DFT results

Crystal; Space group; Functional; Calculated VBM–CBM gap [eV]
Y2AlGaO4S2; I4mm; HSE06 hybrid DFT; 3.77